{"formula": "Zr12AlIn5N6", "sg": "P-62m", "xc": "HSE06", "remark": "doubtful: it includes the strain energy of another functional's geometry", "ΔE_mix vs. P63/mmc Zr2InN and P63/mmc Zr2AlN [meV/atom]": 4.023}
{"formula": "Zr6Al2InN3", "sg": "Cmcm", "xc": "HSEsol", "remark": "doubtful: it includes the strain energy of another functional's geometry", "ΔE_mix vs. P63/mmc Zr2InN and P63/mmc Zr2AlN [meV/atom]": 5.530}